Ta$_2$ScYO$_8$ (space group P2, monoclinic)
functional: r²SCAN
calculated electronic band gap: 4.67 eV

Mg$_2$SSe (space group P$\bar{4}$m2, tetragonal)
functional: HSE
calculated electronic band gap: 3.86 eV

SnWSe$_4$ (space group P3m1, trigonal)
functional: rSCAN
calculated electronic band gap: 0.00 eV

hafnium diboride (space group P6/mmm, hexagonal), same cell size and shape as NbB$_2$
functional: PBE+SOC
calculated electronic band gap: 0.00 eV
experimental value: unstrained HfB2 (P6/mmm): band gap = 0 eV (a metal, no gap)

GeZrO$_4$ (space group P$\bar{4}$m2, tetragonal)
functional: HSE03
calculated electronic band gap: 2.14 eV

Nb$_2$SrBa$_3$O$_9$ (space group P6$_3$/mmc, hexagonal)
functional: GGA-PBE
calculated electronic band gap: 3.42 eV

Mo$_4$N$_3$ (space group I4/mmm, tetragonal)
functional: AM05
calculated electronic band gap: 0.00 eV

ZrTaGe2Si2 (space group C2, #5)
functional: GGA-PBEsol
calculated electronic band gap: 0.00 eV